First-principles data

PBE predicts that In<sub>4</sub>PSb<sub>2</sub>As (space group No. 6) has an enthalpy of mixing ΔH<sub>mix</sub> from the Pmm2 end members In<sub>4</sub>PSb<sub>3</sub> and In<sub>4</sub>PAs<sub>3</sub> of 4.120 meV/atom.